Q: What does HSE06 give for an O vacancy with added H and OH near the interface of HfO2/SiO2 on Si(001) (interface 1 (upper Si(001) against SiO₂) + 0.1 Å into a-SiO₂) (remark: one site in one model; one charge is only metastable; a lower structure may be missing; this method missed its lab check)?
A: The transition level above valence band of Si (+2/0) is -0.23 eV and the transition level above valence band of Si (+1/0) is -0.57 eV.